Relaxed structures from a DFT study of these cases:
- bulk polar (Pca21) HfO2; stress-free
- bulk hcp Ru; stress-free
- a shorted capacitor of polar (Pca21) HfO2 (111) between Ru(0001) electrodes; 6 cation planes thick, hcp Ru strained to fit the film, abrupt single-domain model

They can include metastable forms, forms that only their symmetry keeps from distorting, and reference structures, such as a clean host or a free molecule. Many lattices were held, and may come from another functional. Learned potentials proposed many of the starting structures, and made any amorphous part.

A periodic stack of film and electrode (24 Hf, 44 O and 42 Ru atoms), relaxed in r2SCAN+rVV10 with its third lattice vector free:
110
Lattice="-3.4706 6.1986 0 -7.2375 0 0 2.7816 1.489 30.386" pbc="T T T"
Hf -8.907 3.216 0.122
O -3.515 1.989 0.473
O -6.897 2.921 0.938
O -8.998 5.386 0.909
O -0.645 0.42 1.69
O -4.575 3.749 1.894
O -6.799 6.201 2.044
O -1.848 3.211 2.238
Hf -3.552 2.046 2.699
O -5.464 1.167 2.784
Hf -7.26 2.102 2.829
Hf -8.627 5.265 2.939
Hf -5.14 5.33 3.029
O -6.918 4.096 3.469
O -1.753 1.229 3.782
O -3.197 5.077 3.853
O -4.091 2.546 4.608
O -8.042 5.82 4.915
O -6.816 2.115 5.027
O -5.322 5.322 5.176
O -1.701 3.283 5.677
Hf -6.992 4.134 5.673
Hf -1.396 1.173 5.849
Hf -3.498 4.212 5.771
Hf -5.136 1.255 5.959
O -3.157 6.205 6.402
O -5.203 3.34 6.728
O -3.193 0.998 6.792
O -7.553 4.636 7.571
O -0.815 1.734 7.841
O -3.042 4.22 7.964
O -5.322 1.235 8.102
O -5.169 5.386 8.614
Hf -3.23 6.249 8.607
Hf -6.967 6.32 8.702
Hf -4.863 3.284 8.803
Hf -1.364 3.361 8.903
O -3.158 2.111 9.351
O -6.661 3.094 9.739
O -8.68 5.463 9.666
O -0.316 0.55 10.505
O -4.257 3.844 10.784
O -6.516 6.316 10.883
O -1.562 3.348 11.052
Hf -3.213 2.135 11.537
O -5.165 1.338 11.627
Hf -7.005 2.225 11.657
Hf -8.326 5.401 11.729
Hf -4.84 5.442 11.85
O -6.645 4.209 12.286
O -1.485 1.338 12.61
O -2.857 5.307 12.721
O -3.694 2.73 13.46
O -7.67 6.023 13.68
O -6.654 2.254 13.856
O -5.002 5.335 13.958
Hf -4.875 1.483 14.615
Hf -6.792 4.365 14.573
Hf -1.016 1.087 14.7
Hf -3.183 4.34 14.678
Ru -1.421 4.121 16.762
Ru -2.13 1.535 16.945
Ru -4.194 3.226 16.887
Ru -3.457 5.985 16.886
Ru 0.556 2.384 16.963
Ru -6.104 5.066 17
Ru -8.134 6.798 17.025
Ru -1.018 2.671 19.029
Ru -3.024 4.433 19.006
Ru -5.039 6.221 19.031
Ru -3.618 1.785 19.07
Ru -5.641 3.564 19.053
Ru -7.678 5.302 19.051
Ru -2.445 7.1 19.057
Ru -2.06 1.493 21.132
Ru 0.534 2.378 21.13
Ru -4.085 3.275 21.121
Ru -1.489 4.148 21.117
Ru -6.116 5.046 21.126
Ru -3.505 5.911 21.12
Ru -8.146 6.797 21.126
Ru -3.614 1.774 23.269
Ru -0.996 2.667 23.259
Ru -5.643 3.555 23.267
Ru -3.031 4.437 23.267
Ru -0.421 5.335 23.28
Ru -5.059 6.193 23.276
Ru -2.439 7.095 23.285
Ru -2.043 1.499 25.364
Ru 0.538 2.371 25.415
Ru -4.094 3.268 25.362
Ru -1.482 4.15 25.357
Ru -6.137 5.017 25.415
Ru -3.484 5.911 25.391
Ru -0.896 6.812 25.444
Ru -3.51 1.872 27.418
Ru -0.987 2.637 27.396
Ru -5.627 3.49 27.431
Ru -2.992 4.437 27.367
Ru -5.03 6.176 27.371
Ru -0.473 5.309 27.483
Ru -2.519 7.063 27.5
O -5.03 5.941 29.346
O 1.692 3.098 29.488
O -2.837 2.57 29.561
O -0.518 5.65 29.613
O -2.686 6.792 29.973
Hf -2.386 4.662 30.23
Hf -0.747 7.651 30.208
Hf -4.542 7.679 30.281

A periodic stack of film and electrode (24 Hf, 44 O and 42 Ru atoms), relaxed in r2SCAN+rVV10 with its third lattice vector free:
110
Lattice="-3.4706 6.1986 0 -7.2375 0 0 1.2423 -1.3494 30.3179" pbc="T T T"
Hf -8.789 3.212 0.037
O -3.328 2.019 0.549
O -6.884 2.909 0.846
O -8.824 5.338 0.765
O -0.553 0.47 1.681
O -4.46 3.779 1.94
O -3.234 0.043 2.119
O -8.979 3.275 2.258
O -5.365 1.21 2.668
Hf -3.409 2.081 2.77
Hf -7.18 2.127 2.851
Hf -8.514 5.298 2.954
Hf -5.034 5.376 3.074
O -6.799 4.117 3.448
O -1.643 1.263 3.801
O -3.089 5.139 3.857
O -4.008 2.582 4.621
O -7.933 5.863 4.879
O -6.707 2.133 5.006
O -5.219 5.353 5.191
O -8.836 3.317 5.645
Hf -6.894 4.158 5.69
Hf -3.399 4.244 5.805
Hf -1.289 1.207 5.895
Hf -5.039 1.279 5.999
O -6.807 0.035 6.403
O -5.12 3.357 6.724
O -3.1 1.038 6.788
O -7.471 4.681 7.555
O -7.924 1.786 7.824
O -2.942 4.241 7.942
O -5.22 1.258 8.124
O -5.071 5.432 8.545
Hf -6.9 0.071 8.637
Hf -3.406 0.144 8.739
Hf -4.766 3.322 8.819
Hf -8.508 3.393 8.932
O -3.042 2.139 9.333
O -6.565 3.155 9.736
O -8.597 5.464 9.67
O -0.259 0.601 10.493
O -4.133 3.934 10.712
O -2.941 0.119 10.874
O -8.68 3.376 11.068
O -5.073 1.324 11.489
Hf -3.133 2.179 11.533
Hf -6.885 2.243 11.667
Hf -8.218 5.413 11.77
Hf -4.733 5.483 11.898
O -6.473 4.234 12.31
O -1.396 1.375 12.607
O -2.79 5.338 12.69
O -3.812 2.849 13.28
O -4.061 -0.159 13.665
O -6.466 2.211 13.789
O -4.903 5.525 14.078
O -8.502 3.538 14.331
Hf -6.61 4.288 14.524
Hf -3.125 4.309 14.609
Hf -0.956 1.341 14.688
Hf -4.769 1.398 14.724
O -6.417 0.142 15.252
O -2.843 1.67 15.353
O -4.895 3.417 15.411
Ru -5.788 0.404 17.327
Ru -3.008 1.363 17.387
Ru -7.718 2.3 17.43
Ru -5.117 3.196 17.434
Ru -7.168 4.896 17.408
Ru -1.054 -0.408 17.458
Ru -2.451 4.033 17.481
Ru -4.638 1.637 19.415
Ru -2.613 -0.131 19.46
Ru -7.232 0.774 19.46
Ru -2.016 2.521 19.488
Ru -6.664 3.437 19.491
Ru -4.037 4.302 19.484
Ru -8.674 5.197 19.489
Ru -1.063 -0.412 21.582
Ru -5.685 0.485 21.572
Ru -3.097 1.353 21.57
Ru -7.716 2.245 21.579
Ru -5.105 3.119 21.583
Ru -2.505 4.013 21.587
Ru -7.136 4.906 21.594
Ru -5.221 -1.021 23.727
Ru -2.593 -0.114 23.725
Ru -7.256 0.766 23.719
Ru -4.62 1.653 23.719
Ru -2.02 2.544 23.736
Ru -6.659 3.406 23.728
Ru -4.046 4.303 23.734
Ru -5.707 0.476 25.759
Ru -3.081 1.375 25.806
Ru -7.729 2.229 25.841
Ru -5.123 3.129 25.824
Ru -7.131 4.895 25.801
Ru -1.065 -0.41 25.858
Ru -2.495 4.013 25.863
Ru -4.687 1.621 27.824
Ru -5.146 -0.938 27.871
Ru -2.657 -0.117 27.881
Ru -6.666 3.378 27.923
Ru -4.099 4.264 27.942
Ru 0.03 0.696 27.951
Ru -2.004 2.533 28.01
O -4.112 3.892 30.158
Hf -2.163 4.583 30.197
Hf -2.398 -1.318 30.259
Hf -3.793 1.805 30.303
